DFT results

* Na2CaSnBr6 [R3]: PBEsol elastic constant C13 17.99 GPa, elastic constant C33 29.07 GPa, elastic constant C44 9.85 GPa, Poisson's ratio (Hill average) 0.348, longitudinal speed of sound in a polycrystal 2.945 km/s, transverse speed of sound in a polycrystal 1.420 km/s
* BaEu4Sc [P4/mmm]: PBEsol elastic constant C13 14.45 GPa, elastic constant C33 22.46 GPa, elastic constant C44 16.71 GPa, largest spin moment on one atom 7.202 μB, Poisson's ratio (Hill average) 0.240, longitudinal speed of sound in a polycrystal 2.327 km/s
* FeCo2NiN [P4/mmm]: PBEsol elastic constant C13 121.2 GPa, elastic constant C33 425.8 GPa, elastic constant C44 81.42 GPa, largest spin moment on one atom 2.283 μB, Poisson's ratio (Hill average) 0.296, longitudinal speed of sound in a polycrystal 6.843 km/s
* NaMg2AlTe4 [I-42m]: PBEsol elastic constant C13 28.48 GPa, elastic constant C33 29.79 GPa, elastic constant C44 14.35 GPa, Poisson's ratio (Hill average) 0.370, longitudinal speed of sound in a polycrystal 3.371 km/s, transverse speed of sound in a polycrystal 1.530 km/s
* SnHg4Se5 [I-4]: PBEsol elastic constant C13 43.33 GPa, elastic constant C33 56.32 GPa, elastic constant C44 0.64 GPa, Poisson's ratio (Hill average) 0.478, longitudinal speed of sound in a polycrystal 2.584 km/s, transverse speed of sound in a polycrystal 0.532 km/s
* La3Ge [I4/mmm]: PBEsol elastic constant C13 26.51 GPa, elastic constant C33 71.98 GPa, elastic constant C44 23.59 GPa, Drude plasma energy (mean over directions) 5.014 eV, Drude plasma energy (in the basal plane) 5.145 eV, resistivity times mean free path, ρλ (mean over directions) 9.865 10⁻¹⁶ Ω m²
* NaCdP [P63/mmc]: GAM elastic constant C13 8.07 GPa, elastic constant C33 23.43 GPa, elastic constant C44 9.85 GPa, Poisson's ratio (Hill average) 0.271, longitudinal speed of sound in a polycrystal 3.641 km/s, transverse speed of sound in a polycrystal 2.040 km/s
* YSc2GaN4 [R3m]: PBEsol elastic constant C13 100.0 GPa, elastic constant C33 395.5 GPa, elastic constant C44 93.22 GPa, Poisson's ratio (Hill average) 0.282, longitudinal speed of sound in a polycrystal 7.809 km/s, transverse speed of sound in a polycrystal 4.305 km/s
* La2Co3Ni [R-3m]: r2SCAN (remark: doubtful: it relaxed to a cell whose proportions differ from the given one's by over 8%) elastic constant C13 56.30 GPa, elastic constant C33 95.48 GPa, elastic constant C44 27.90 GPa, highest zone-centre vibration of the computed cell 243.5 cm⁻¹, largest spin moment on one atom 1.495 μB, Poisson's ratio (Hill average) 0.345
* CaB2ZrO6 [R-3c]: PBEsol elastic constant C13 76.43 GPa, elastic constant C33 149.1 GPa, elastic constant C44 27.64 GPa, Poisson's ratio (Hill average) 0.331, longitudinal speed of sound in a polycrystal 6.990 km/s, transverse speed of sound in a polycrystal 3.516 km/s
* V3GaO6 [R3]: PBEsol elastic constant C13 183.9 GPa, elastic constant C33 319.4 GPa, elastic constant C44 76.64 GPa, largest spin moment on one atom 1.605 μB, Poisson's ratio (Hill average) 0.393, longitudinal speed of sound in a polycrystal 7.494 km/s
* In3Al3PAs5 [P3m1]: PBEsol elastic constant C13 34.22 GPa, elastic constant C33 132.8 GPa, elastic constant C44 26.26 GPa, Poisson's ratio (Hill average) 0.288, Vickers hardness (empirical estimate) 4.865 GPa, longitudinal speed of sound in a polycrystal 4.846 km/s
* KAlSi [P-6m2]: GAM elastic constant C13 2.10 GPa, elastic constant C33 44.83 GPa, elastic constant C44 10.98 GPa, Poisson's ratio (Hill average) 0.217, longitudinal speed of sound in a polycrystal 5.968 km/s, transverse speed of sound in a polycrystal 3.588 km/s
* Mg2GeSiAs4 [I-4]: HSE06 elastic constant C13 50.98 GPa, elastic constant C33 75.59 GPa, elastic constant C44 44.12 GPa, Poisson's ratio (Hill average) 0.289, longitudinal speed of sound in a polycrystal 5.176 km/s, transverse speed of sound in a polycrystal 2.821 km/s
* Zn4SSe2Te [P-4m2]: PBEsol elastic constant C13 51.38 GPa, elastic constant C33 84.65 GPa, elastic constant C44 37.80 GPa, Poisson's ratio (Hill average) 0.306, longitudinal speed of sound in a polycrystal 4.386 km/s, transverse speed of sound in a polycrystal 2.320 km/s
* Ti2WIn [P4/mmm]: PBEsol elastic constant C13 107.9 GPa, elastic constant C33 183.5 GPa, elastic constant C44 80.31 GPa, Poisson's ratio (Hill average) 0.292, longitudinal speed of sound in a polycrystal 4.998 km/s, transverse speed of sound in a polycrystal 2.710 km/s
* KInSe2 [P-3m1]: vdW-DF3-opt1 elastic constant C13 20.14 GPa, elastic constant C33 78.16 GPa, elastic constant C44 22.64 GPa, Poisson's ratio (Hill average) 0.269, longitudinal speed of sound in a polycrystal 3.828 km/s, transverse speed of sound in a polycrystal 2.153 km/s
* Na4BaAs2 [R-3m]: SG4 elastic constant C13 13.38 GPa, elastic constant C33 43.23 GPa, elastic constant C44 15.14 GPa, Poisson's ratio (Hill average) 0.239, longitudinal speed of sound in a polycrystal 3.871 km/s, transverse speed of sound in a polycrystal 2.266 km/s
* RbLi2P [R-3m]: PBEsol elastic constant C13 0.30 GPa, elastic constant C33 39.96 GPa, elastic constant C44 5.61 GPa, Poisson's ratio (Hill average) 0.221
* MgTlBiCl6 [P312]: PBEsol elastic constant C13 13.70 GPa, elastic constant C33 16.13 GPa, elastic constant C44 7.92 GPa, Poisson's ratio (Hill average) 0.339, longitudinal speed of sound in a polycrystal 2.620 km/s, transverse speed of sound in a polycrystal 1.292 km/s
* Na2InGaTe4 [I-4]: PBEsol elastic constant C13 19.47 GPa, elastic constant C33 17.36 GPa, elastic constant C44 9.45 GPa, Poisson's ratio (Hill average) 0.380, longitudinal speed of sound in a polycrystal 2.515 km/s, transverse speed of sound in a polycrystal 1.108 km/s
* Sr3Bi2O4Te2 [R-3m]: rVV10 elastic constant C13 26.44 GPa, elastic constant C33 63.47 GPa, elastic constant C44 13.68 GPa, Poisson's ratio (Hill average) 0.316, longitudinal speed of sound in a polycrystal 3.412 km/s, transverse speed of sound in a polycrystal 1.771 km/s
* BaSrPtGe [R3m]: PBEsol elastic constant C13 5.93 GPa, elastic constant C33 20.95 GPa, elastic constant C44 2.52 GPa, Drude plasma energy (mean over directions) 2.237 eV, Drude plasma energy (in the basal plane) 2.722 eV, resistivity times mean free path, ρλ (mean over directions) 47.84 10⁻¹⁶ Ω m²
* HgZn3S3Se [R3m]: BEEF-vdW elastic constant C13 35.40 GPa, elastic constant C33 110.3 GPa, elastic constant C44 20.61 GPa, Poisson's ratio (Hill average) 0.316, longitudinal speed of sound in a polycrystal 4.139 km/s, transverse speed of sound in a polycrystal 2.147 km/s